DFT results

At the r2SCAN level, Na-doped CdTe (F-43m, 4.5×10²⁰ cm⁻³, 3.12% of Cd sites substituted) (periodic doping, neutral charge state, lattice vectors held at pristine r2SCAN+rVV10 values, SOC off) (remark: not checked against measurements) shows a Fermi velocity relative to that of the undoped band, corrected for supercell zone folding of 0.94, a Bloch spectral weight of the unfolded band at the Fermi level E_F of 93 %, a fraction of the band's weight on sodium at the Fermi surface of 0.1 % and a projected weight of the undoped band on the atom to be replaced, at the Fermi surface of 0.5 %. According to r2SCAN, Ta-doped InGaZnO4 (R3m, 4% of Ga sites, 4.9×10²⁰ cm⁻³) (host crystal with unmixed Ga and Zn layers at its undoped r2SCAN lattice constants, regularly spaced neutral dopants, without spin-orbit effects) (remark: not checked against measurements) has a Fermi velocity relative to that of the undoped band, corrected for supercell zone folding of 0.99, a Bloch spectral weight of the unfolded band at the Fermi level E_F of 98 %, a fraction of the band's weight on tantalum at the Fermi surface of 0.4 % and a projected weight of the undoped band on the atom to be replaced, at the Fermi surface of 0.6 %. According to TASK on r2SCAN+rVV10 geometries, 2H-MoS2 (space group P63/mmc) with Re replacing 4.17% of the Mo atoms (7.7×10²⁰ cm⁻³) (layered bulk crystal, periodic neutral dopants, pristine r2SCAN+rVV10 cell, no SOC) (remark: not checked against measurements) has a Fermi velocity relative to that of the undoped band, corrected for supercell zone folding of 1.04, a Bloch spectral weight of the unfolded band at the Fermi level E_F of 83 %, a fraction of the band's weight on rhenium at the Fermi surface of 3.0 % and a projected weight of the undoped band on the atom to be replaced, at the Fermi surface of 2.9 %. At the HSE06 on r2SCAN geometries level, In2O3 (Ia-3) with Nb on 3.12% of the In sites (9.5×10²⁰ cm⁻³) (periodic array of neutral dopants, site beside 6 O, at the undoped r2SCAN lattice, site symmetry 2, no spin-orbit coupling) (remark: not checked against measurements; another form is close in energy, and other methods may prefer it) shows a Fermi velocity relative to that of the undoped band, corrected for supercell zone folding of 0.83, a Bloch spectral weight of the unfolded band at the Fermi level E_F of 77 %, a fraction of the band's weight on niobium at the Fermi surface of 12 % and a projected weight of the undoped band on the atom to be replaced, at the Fermi surface of 1.6 %. According to HSE06 on r2SCAN geometries, Hf-substituted GaN (P63mc, Ga-site dopant fraction 6.25%, dopant concentration 2.7×10²¹ cm⁻³) (neutral dopants on a regular lattice, r2SCAN cell of the dopant-free crystal, SOC off) (remark: not checked against measurements; the mass is rough, as the band is strongly mixed) has a Fermi velocity relative to that of the undoped band, corrected for supercell zone folding of 0.92. According to r2SCAN, AlSb (F-43m) with Cd on 3.12% of the Al sites (5.4×10²⁰ cm⁻³) (periodic array of neutral dopants, at the undoped r2SCAN+rVV10 lattice, no spin-orbit coupling) (remark: not checked against measurements) has a Fermi velocity relative to that of the undoped band, corrected for supercell zone folding of 0.98, a Bloch spectral weight of the unfolded band at the Fermi level E_F of 82 %, a fraction of the band's weight on cadmium at the Fermi surface of 3.2 % and a projected weight of the undoped band on the atom to be replaced, at the Fermi surface of 0.4 %. At the HSE06 on r2SCAN geometries level, Ti-substituted GaN (P63mc, Ga-site dopant fraction 2.78%, dopant concentration 1.2×10²¹ cm⁻³) (dopants neutral and periodically arranged, cell fixed at undoped r2SCAN, Wyckoff site symmetry m, no SOC) (remark: not checked against measurements; another form is close in energy, and other methods may prefer it) shows a zone-folding-corrected conduction-band group velocity relative to the undoped band's, at the Fermi level that one electron per dopant would give of 0.97, an unfolded CB spectral weight at E_F assuming 1 e⁻ per dopant of 95 %, a Ti contribution to the conduction band at the energy reached by filling it with one electron per dopant of 3.0 % and a CB weight on replaced host atom (undoped, at E_F for n = N_dopant) of 1.0 %. At the TASK on r2SCAN geometries level, Si3Ge (P-4m2) with Tl on 1.04% of the Si sites (3.8×10²⁰ cm⁻³) (ordered alloy, periodic array of neutral dopants, site beside 2 Si and 2 Ge, at the undoped r2SCAN lattice, site symmetry mm2, no spin-orbit coupling) (remark: not checked against measurements; another form is close in energy, and other methods may prefer it; the mass is rough, as the band is strongly mixed) shows a Fermi velocity relative to that of the undoped band, corrected for supercell zone folding of 0.88. According to r2SCAN, cubic SrTiO3 (Pm-3m) doped with Sb on 3.7% of the Ti sites (6.2×10²⁰ cm⁻³) (neutral dopants on a regular lattice, r2SCAN cell of the dopant-free crystal, SOC off) (remark: not checked against measurements; forms that distort the whole host were lower) has a Fermi velocity relative to that of the undoped band, corrected for supercell zone folding of 0.98, a Bloch spectral weight of the unfolded band at the Fermi level E_F of 88 %, a fraction of the band's weight on antimony at the Fermi surface of 0.1 % and a projected weight of the undoped band on the atom to be replaced, at the Fermi surface of 3.6 %. According to HSE06 on r2SCAN geometries, β-Ga2O3 (C2/m) with Mn on 4.17% of the Ga sites (1.6×10²¹ cm⁻³) (periodic array of neutral dopants, site beside 6 O, at the undoped r2SCAN lattice, site symmetry m, no spin-orbit coupling) (remark: not checked against measurements; another form is close in energy, and other methods may prefer it) has a zone-folding-corrected conduction-band group velocity relative to the undoped band's, at the Fermi level that one electron per dopant would give of 0.97, an unfolded CB spectral weight at E_F assuming 1 e⁻ per dopant of 96 %, a Mn contribution to the conduction band at the energy reached by filling it with one electron per dopant of 2.0 % and a CB weight on replaced host atom (undoped, at E_F for n = N_dopant) of 2.1 %. At the TASK on r2SCAN geometries level, GaN (P63mc) with P on 6.25% of the N sites (2.7×10²¹ cm⁻³) (periodic array of neutral dopants, at the undoped r2SCAN lattice, no spin-orbit coupling) (remark: not checked against measurements) shows a zone-folding-corrected conduction-band group velocity relative to the undoped band's, at the Fermi level that one electron per dopant would give of 1, an unfolded CB spectral weight at E_F assuming 1 e⁻ per dopant of 79 %, a P contribution to the conduction band at the energy reached by filling it with one electron per dopant of 0.8 % and a CB weight on replaced host atom (undoped, at E_F for n = N_dopant) of 4.0 %. At the LAK on r2SCAN geometries level, Ti-doped Zn2SnO4 (P4122), 25% Ti_Sn, 3.1×10²¹ cm⁻³ (neutral dopants on a regular lattice, r2SCAN cell of the dopant-free crystal, SOC off) (remark: not checked against measurements) shows a zone-folding-corrected conduction-band group velocity relative to the undoped band's, at the Fermi level that one electron per dopant would give of 0.91, an unfolded CB spectral weight at E_F assuming 1 e⁻ per dopant of 81 %, a Ti contribution to the conduction band at the energy reached by filling it with one electron per dopant of 8.5 % and a CB weight on replaced host atom (undoped, at E_F for n = N_dopant) of 5.7 %. According to r2SCAN, R3m InGaZnO4 with 11.1% of the Ga atoms replaced by B (1.4×10²¹ cm⁻³) (Ga and Zn on separate crystal planes, periodically arranged neutral dopants, cell fixed to the undoped r2SCAN one, site point group m, spin-orbit interaction omitted) (remark: not checked against measurements; another form is close in energy, and other methods may prefer it) has a zone-folding-corrected conduction-band group velocity relative to the undoped band's, at the Fermi level that one electron per dopant would give of 0.97, an unfolded CB spectral weight at E_F assuming 1 e⁻ per dopant of 88 %, a B contribution to the conduction band at the energy reached by filling it with one electron per dopant of 0.8 % and a CB weight on replaced host atom (undoped, at E_F for n = N_dopant) of 1.8 %. At the LAK on r2SCAN geometries level, phosphorus-doped In2O3 (Ia-3) containing 9.5×10²⁰ cm⁻³ of substitutional P_In (3.12% of that sublattice) (ordered neutral dopants, site CN = 6 (O neighbors), undoped-host lattice (r2SCAN), site sym. 2, w/o SOC) (remark: not checked against measurements) shows a Fermi velocity relative to that of the undoped band, corrected for supercell zone folding of 0.98, a Bloch spectral weight of the unfolded band at the Fermi level E_F of 88 %, a fraction of the band's weight on phosphorus at the Fermi surface of 0.5 % and a projected weight of the undoped band on the atom to be replaced, at the Fermi surface of 1.7 %. At the TASK on r2SCAN geometries level, Li-doped CdTe (F-43m, 9.0×10²⁰ cm⁻³, 6.25% of Cd sites substituted) (periodic doping, neutral charge state, lattice vectors held at pristine r2SCAN+rVV10 values, SOC off) (remark: not checked against measurements) shows a Fermi velocity relative to that of the undoped band, corrected for supercell zone folding of 0.94, a Bloch spectral weight of the unfolded band at the Fermi level E_F of 96 %, a fraction of the band's weight on lithium at the Fermi surface of 0.4 % and a projected weight of the undoped band on the atom to be replaced, at the Fermi surface of 1.1 %. At the TASK on r2SCAN geometries level, Be-doped cubic BN (F-43m) with 3.12% of the B sites substituted (2.7×10²¹ cm⁻³) (neutral dopants on a regular lattice, r2SCAN cell of the dopant-free crystal, SOC off) (remark: not checked against measurements) shows a Fermi velocity relative to that of the undoped band, corrected for supercell zone folding of 0.95, a Bloch spectral weight of the unfolded band at the Fermi level E_F of 90 %, a fraction of the band's weight on beryllium at the Fermi surface of 2.3 % and a projected weight of the undoped band on the atom to be replaced, at the Fermi surface of 0.5 %. At the HSE06 on r2SCAN geometries level, InSb (F-43m) with Be on 3.12% of the In sites (4.5×10²⁰ cm⁻³) (periodic array of neutral dopants, at the undoped r2SCAN+rVV10 lattice, no spin-orbit coupling) (remark: not checked against measurements) shows a Fermi velocity relative to that of the undoped band, corrected for supercell zone folding of 0.98, a Bloch spectral weight of the unfolded band at the Fermi level E_F of 98 %, a fraction of the band's weight on beryllium at the Fermi surface of 0.4 % and a projected weight of the undoped band on the atom to be replaced, at the Fermi surface of 0.6 %. According to LAK on r2SCAN geometries, B-doped InGaZnO4 (R3m, 6.25% of In sites, 7.7×10²⁰ cm⁻³) (Ga/Zn layer-ordered crystal, charge-neutral dopants repeated periodically, cell at the pristine-host r2SCAN lattice, dopant site 3m, spin-orbit omitted) (remark: not checked against measurements; another form is close in energy, and other methods may prefer it) has a zone-folding-corrected conduction-band group velocity relative to the undoped band's, at the Fermi level that one electron per dopant would give of 0.97, an unfolded CB spectral weight at E_F assuming 1 e⁻ per dopant of 95 %, a B contribution to the conduction band at the energy reached by filling it with one electron per dopant of 0.4 % and a CB weight on replaced host atom (undoped, at E_F for n = N_dopant) of 1.8 %. According to LAK on r2SCAN geometries, C-doped BP (F-43m, 6.7×10²⁰ cm⁻³, 1.56% of B sites substituted) (neutral dopants on a regular lattice, r2SCAN cell of the dopant-free crystal, SOC off) (remark: not checked against measurements; the mass is rough, as the band is strongly mixed) has a Fermi velocity relative to that of the undoped band, corrected for supercell zone folding of 0.99. According to LAK on r2SCAN geometries, orthorhombic Pmc2₁ MgZnO2 with Ge at 2.6×10²¹ cm⁻³ on 12.5% of Mg sites (long-range-ordered alloy, regularly spaced neutral dopants, constrained to the pristine r2SCAN cell, no SO coupling) (remark: not checked against measurements; the host is distorted throughout the cell) has a zone-folding-corrected conduction-band group velocity relative to the undoped band's, at the Fermi level that one electron per dopant would give of 0.78, an unfolded CB spectral weight at E_F assuming 1 e⁻ per dopant of 78 %, a Ge contribution to the conduction band at the energy reached by filling it with one electron per dopant of 7.7 % and a CB weight on replaced host atom (undoped, at E_F for n = N_dopant) of 1.1 %. At the r2SCAN level, hexagonal SiC (4H, P6₃mc) containing 7.6×10²⁰ Bi atoms/cm³ in place of 1.56% of the C atoms (neutral dopant in a periodic supercell, hexagonal site with 4 Si neighbors, undoped r2SCAN lattice parameters, 3m site symmetry, without SOC) (remark: not checked against measurements; another form is close in energy, and other methods may prefer it) shows a Fermi velocity relative to that of the undoped band, corrected for supercell zone folding of 0.95, a Bloch spectral weight of the unfolded band at the Fermi level E_F of 92 %, a fraction of the band's weight on bismuth at the Fermi surface of 2.8 % and a projected weight of the undoped band on the atom to be replaced, at the Fermi surface of 0.3 %. According to TASK on r2SCAN geometries, Si-substituted α-Ga2O3 (R-3c, 1.56% Si on the Ga site, 6.5×10²⁰ cm⁻³) (neutral dopants on a regular lattice, r2SCAN cell of the dopant-free crystal, SOC off) (remark: not checked against measurements) has a Fermi velocity relative to that of the undoped band, corrected for supercell zone folding of 1, a Bloch spectral weight of the unfolded band at the Fermi level E_F of 99 %, a fraction of the band's weight on silicon at the Fermi surface of 0.4 % and a projected weight of the undoped band on the atom to be replaced, at the Fermi surface of 0.9 %. According to TASK on r2SCAN geometries, ZnO (P63mc) with Pb on 6.25% of the Zn sites (2.6×10²¹ cm⁻³) (periodic array of neutral dopants, at the undoped r2SCAN lattice, no spin-orbit coupling) (remark: not checked against measurements) has a zone-folding-corrected conduction-band group velocity relative to the undoped band's, at the Fermi level that one electron per dopant would give of 0.85, an unfolded CB spectral weight at E_F assuming 1 e⁻ per dopant of 61 %, a Pb contribution to the conduction band at the energy reached by filling it with one electron per dopant of 11 % and a CB weight on replaced host atom (undoped, at E_F for n = N_dopant) of 2.7 %. At the r2SCAN level, wurtzite CdS, space group P6₃mc (No. 186), doped with Br at 2.78% of the S sites (5.5×10^20 cm^-3) (periodic doping, neutral charge state, lattice vectors held at pristine r2SCAN+rVV10 values, SOC off) (remark: not checked against measurements) shows a Fermi velocity relative to that of the undoped band, corrected for supercell zone folding of 0.99, a Bloch spectral weight of the unfolded band at the Fermi level E_F of 99 %, a fraction of the band's weight on bromine at the Fermi surface of 1.2 % and a projected weight of the undoped band on the atom to be replaced, at the Fermi surface of 1.5 %.